Calculated properties

1. orthorhombic In2AlBAs4 (space group Amm2), biaxially strained by +0.75% in the (001) plane: r2SCAN0 E_strained − E_unstrained 0.977 meV per atom, direction-averaged in-plane stress σ_ip (positive for tension) 0.907 GPa
2. Hf2TiPt9 (space group P-3m1), -2.25% biaxial strain in the (0001) plane, other dimensions held: r2SCAN meta-GGA density of electronic states g(E) within roughly 0.4 eV on either side of the Fermi level 0.393 states/eV per atom, E_strained − E_unstrained 32.48 meV per atom, direction-averaged in-plane stress σ_ip (positive for tension) -15.67 GPa
3. tetragonal RuPt (space group P4/mmm): optB88-vdW wavenumber of the lowest-lying optical phonon at the Brillouin zone centre (negative if imaginary) 150.0 cm^-1
4. tetragonal NaPbSb (space group P4/nmm): DFT (PBEsol) elastic tensor component C33 34.27 GPa, elastic tensor component C44 0.48 GPa, VRH Poisson's ratio 0.448